DFT results

At the GGA-PBEsol level, Ti6GaSn (P-6m2, #187) shows a density ρ of 5.95 g/cc, an energy relative to the most stable decomposition products of 17 meV/atom and a density of states at the Fermi level of 0.72 per eV per atom.
According to r²SCAN, the (112) surface plane of Ca2MnPt2 (Immm, #71) has an E_surf of 1.01 J/m2.
At the r²SCAN level, V4GaGeC2 (P-6m2) shows a density ρ of 6.54 g/cc, an energy relative to the most stable decomposition products of 2 meV/atom, an E_coh of 5.64 eV/atom and a density of states at the Fermi level of 0.43 per eV per atom.
At the r²SCAN level, Sr2InGe (P2_1/m, #11) shows a V/N of 32.6 Å^3/atom.
According to r²SCAN, the (010) surface plane of Th2Al3Si4 (Cmce, #64) has an E_surf of 0.92 J/m2.
At the r²SCAN level, CoAl35As36 (P-3m1, #164) shows a net spin moment of 0.00 μB/atom.
According to r2SCAN+rVV10, Y4AlN3 (P6_3/mmc, #194) has a theoretical band gap of 0.00 eV.
At the r2SCAN+rVV10 level, SbTe3 (P4/mmm, #123) shows a shear elastic modulus of 11 GPa and a Young's modulus of elasticity of 30 GPa.
According to r2SCAN+rVV10, CdSn2As2 (R-3m, #166) has a shear elastic modulus of 27 GPa and a Young's modulus of elasticity of 69 GPa.
According to r²SCAN, Li3LaPt2 (C2/m) has a net spin moment of 0.00 μB/atom.
At the RPBE level, the (20-1) surface of Zr2NiGa3 (Cm) shows an E_ads(H) from RPBE of -0.34 eV.
According to derived from HSE06, and from the study of self-trapping (r2SCAN, with the carrier's self-interaction removed), with any spin-orbit correction, Ti3SnO8 (Cmmm, #65) has a theoretical energy gap, corrected for any spin-orbit coupling, minus the depth of the self-trapped electron state below the CBM of 2.53 eV.
According to G₀W₀@r2SCAN (with r2SCAN's spin-orbit coupling added), Y2MgTe4 (Fd-3m, #227) has a theoretical direct bandgap Eg,dir (G0W0 with SOC) of 1.67 eV and a theoretical difference between the direct and fundamental band gaps (G0W0+SOC) of 0.00 eV.
At the r²SCAN level, Ta4Pd (Fmmm, #69) shows a K0 of 206 GPa.
At the r²SCAN level, the (010) surface plane of CsYCdTe3 (Cmcm, #63) shows an ionization energy of 2.90 eV.
At the HSE06, as a correction to r2SCAN+rVV10 level, the (101) surface of ZnZrNb2O8 (P2) (remark: a learned potential puts a cut that couldn't be used 0.21 J/m² lower) shows an E_vac − E_VBM (HSE06) of 8.49 eV and an E_vac − E_CBM (HSE06, most stable face) of 3.64 eV.
According to r2SCAN+rVV10, scheelite-type barium tungstate (I4_1/a, #88) has a theoretical direct band gap of 5.27 eV.
According to r²SCAN, HfMoAl (Amm2) (remark: 30% if the elements aren't told apart) has a dominant facet family's share of the equilibrium crystal shape (ECS) area of 17 %.
According to r²SCAN, a dilute F impurity in TiNbN2 (P4/mmm, #123) has an E_sol(F_N) of -3.02 eV, an E_sol(F_N) at the solubility limit of 1.29 eV and a volume change per F atom substituting for N of 5.0 Å3.
According to HSE06+D3, Sb3AsSe6 (P2_1/m, #11) has a theoretical band gap of 0.39 eV.
At the r²SCAN level, Pd2Au (C2/c, #15) (remark: the magnetic order is undecided) shows a net spin moment of 0.11 μB/atom.
At the r²SCAN level, the (101) surface plane of sigma-phase Ta11Pt4 shows an E_surf of 2.82 J/m2.
At the r2SCAN+rVV10 level, Ga4Al2O9 (C2/m, #12) shows an average surface energy of the equilibrium crystal shape of 1.25 J/m2, a dominant facet family's share of the equilibrium crystal shape (ECS) area of 48 %, a flatness of the Wulff construction of 1.34, an elongation of the Wulff polyhedron of 1.14, a sphericity (Wulff construction) of 0.836 and a formation energy of a 5 nm nanoparticle of -2.438 eV/atom.
According to LDA, ScNbP (Pnma, #62) has an E_f of -1.17 eV/atom.